Computed values

Q: What does HSE06 give for CuPTe3 in Cmc21, #36?
A: The E_f is 0.11 eV/atom.